DFT results

r²SCAN on r²SCAN+rVV10 geometries gives a C atom (in C9H16HfN2; bonded to 2 H and N) of the adsorbed product of the step O-Hf(C5H5)(NMe2)2* + H → O-Hf(C5H5)(NMe2)(NMeCH2)* + H2 (earlier: HfCp(NMe2)3 binds at O-H and loses NMe2 as HNMe2) on (101) face of alpha-cristobalite SiO2 carrying 4.9 hydroxyls per square nanometre as single silanols (θ = 0.61 nm⁻²) (remark: the product may have lower forms) a Bader charge of C (ground state) of 0.44 e, a Bader charge of C (with the core hole, counting its charge) of -0.61 e, a local spin moment of C (ground state) of 0.36 μB, a local spin moment of C (with the core hole) of 0.27 μB and an adsorbate's gain of Bader electrons with the core hole (which overstates the charge transfer) of 0.10.